{"compound": "the aqueous cleavage of the Ga-O bond of GaF2(H2O)-OGa(OH)2(H2O) (a cluster model of Ga2O3) by H3PO4", "system": "3 further explicit waters, etchant at 1 mol/L, a path on which the metal first binds the new group", "method": "LC-ωPBE-D3(BJ)/SMD//B3LYP-D4", "remark": "this method missed its lab check; the change with temperature is unreliable; the metal has fewer neighbors than in many solids, so may react far more easily than its film; the metal may hold too few waters; ωB97M-V's barriers on metals are below measured ones; forms with a further bridge, which can be much lower, were left out", "log10 of the Eyring rate per bond in s⁻¹ (80 °C, 1 mol/L of etchant)": 6.6, "log10 of the Eyring rate per bond in s⁻¹ (160 °C, 1 mol/L of etchant)": 7.6}
{"compound": "cleavage of the Si–C bond by HF in water for the Si(NH2)3-CH2SiH3 cluster model of SiCN", "system": "3 extra explicit H2O, [etchant] = 1 M, associative pathway", "method": "PBE0-D3(BJ)/SMD//B3LYP-D4", "remark": "this method missed its lab check; the change with temperature is unreliable; probably overstates the barrier, as another protonated group would leave first", "log10 of the Eyring rate per bond in s⁻¹ (80 °C, 1 mol/L of etchant)": -5.8}